Simulation summary

As measured, CuSO4 (Pnma) has a static permittivity of 10.3 (293 K, anhydrous). We ran r2SCAN+U, with HSE06's ε∞ on chalcocyanite (copper sulfate) and found that its low-frequency dielectric constant is 7.4.